First-principles data

Q: What does PBE give for ScRh3B (Pm-3m)?
A: The near-Fermi-level density of states (DOS, window half-width ≈ 0.2 eV) is 0.676 states/eV per atom.

Task: estimate the LDA result for WTaAl2 (P4/mmm).
Answer: near-Fermi-level density of states (DOS, window half-width ≈ 0.2 eV) 0.603 states/eV per atom and average Fermi velocity 4.778 10⁵ m/s

Q: What does PBEsol give for hcp Re (P63/mmc)?
A: The near-Fermi-level density of states (DOS, window half-width ≈ 0.2 eV) is 0.783 states/eV per atom, the average Fermi velocity is 5.164 10⁵ m/s, the orientationally averaged unscreened plasma frequency is 7.720 eV, the Drude ħω_p (ab-plane component) is 7.096 eV, the Drude plasma frequency for light polarized along c is 8.837 eV and the orientationally averaged ρλ figure of merit is 5.833 10⁻¹⁶ Ω m².

Task: estimate the r2SCAN result for trigonal Ta$_{2}$B (P$\bar{3}$m1) (on the lattice of Ta2C).
Answer: near-Fermi-level density of states (DOS, window half-width ≈ 0.2 eV) 0.611 states/eV per atom, average Fermi velocity 4.471 10⁵ m/s, orientationally averaged unscreened plasma frequency 5.241 eV, Drude ħω_p (ab-plane component) 5.622 eV, Drude plasma frequency for light polarized along c 4.380 eV and orientationally averaged ρλ figure of merit 8.908 10⁻¹⁶ Ω m²

Task: estimate the PBEsol result for hexagonal TiGe (P6$_{3}$/mmc).
Answer: near-Fermi-level density of states (DOS, window half-width ≈ 0.2 eV) 0.285 states/eV per atom

Task: estimate the r2SCAN result for OsO2 (P42/mnm) (-3% biaxial strain in the (110) plane).
Answer: near-Fermi-level density of states (DOS, window half-width ≈ 0.2 eV) 0.416 states/eV per atom, orientationally averaged unscreened plasma frequency 3.651 eV, orientationally averaged ρλ figure of merit 14.95 10⁻¹⁶ Ω m², energy relative to the unstrained structure 51.87 meV per atom and mean in-plane stress σ$_{∥}$ (positive = tensile) -27.62 GPa

Task: estimate the PBEsol result for B2 OsSi.
Answer: near-Fermi-level density of states (DOS, window half-width ≈ 0.2 eV) 0.129 states/eV per atom, Hill-averaged shear modulus G$_{H}$ 142.4 GPa, aggregate Young's modulus Y (VRH) 371.7 GPa, c$_{11}$ 623.8 GPa, c$_{12}$ 164.4 GPa and c$_{44}$ 102.4 GPa

Task: estimate the r2SCAN result for tetragonal CuSn$_{3}$ (P4/mmm).
Answer: near-Fermi-level density of states (DOS, window half-width ≈ 0.2 eV) 0.437 states/eV per atom

Task: estimate the PBEsol result for hexagonal NbMoRuC (P$\bar{6}$m2).
Answer: near-Fermi-level density of states (DOS, window half-width ≈ 0.2 eV) 0.588 states/eV per atom, Hill-averaged shear modulus G$_{H}$ 120.0 GPa, aggregate Young's modulus Y (VRH) 314.7 GPa, c$_{11}$ 466.5 GPa, c$_{12}$ 162.9 GPa and c$_{13}$ 186.3 GPa

Task: estimate the WC result for tetragonal PtCu (I4$_{1}$/amd).
Answer: near-Fermi-level density of states (DOS, window half-width ≈ 0.2 eV) 0.797 states/eV per atom and average Fermi velocity 2.867 10⁵ m/s

Q: What does PBEsol give for hexagonal ScAuSn (P6$_{3}$/mmc) (on the lattice of LiAuSn)?
A: The near-Fermi-level density of states (DOS, window half-width ≈ 0.2 eV) is 0.776 states/eV per atom.

Task: estimate the PBE result for trigonal TiWN (P3m1).
Answer: near-Fermi-level density of states (DOS, window half-width ≈ 0.2 eV) 0.427 states/eV per atom and average Fermi velocity 5.232 10⁵ m/s

Task: estimate the PBEsol result for γ-TiAl (P4/mmm).
Answer: near-Fermi-level density of states (DOS, window half-width ≈ 0.2 eV) 0.907 states/eV per atom, average Fermi velocity 3.679 10⁵ m/s, orientationally averaged unscreened plasma frequency 4.915 eV, Drude ħω_p (ab-plane component) 5.090 eV, Drude plasma frequency for light polarized along c 4.544 eV and orientationally averaged ρλ figure of merit 8.680 10⁻¹⁶ Ω m²

Task: estimate the PBEsol result for rhombohedral In$_{2}$PSb (R$\bar{3}$m).
Answer: near-Fermi-level density of states (DOS, window half-width ≈ 0.2 eV) 0.468 states/eV per atom, average Fermi velocity 8.102 10⁵ m/s, Hill-averaged shear modulus G$_{H}$ 22.24 GPa, aggregate Young's modulus Y (VRH) 60.00 GPa, c$_{11}$ 97.41 GPa and c$_{12}$ 50.71 GPa

Q: What does MS2 give for rhombohedral TiNbC$_{2}$ (R$\bar{3}$m) (on the lattice of TiCrC2)?
A: The near-Fermi-level density of states (DOS, window half-width ≈ 0.2 eV) is 0.265 states/eV per atom and the average Fermi velocity is 7.136 10⁵ m/s.

Q: What does PW91 give for tetragonal NbRu$_{2}$ (I4/mmm) (on the lattice of MoRu2)?
A: The near-Fermi-level density of states (DOS, window half-width ≈ 0.2 eV) is 0.904 states/eV per atom and the average Fermi velocity is 4.115 10⁵ m/s.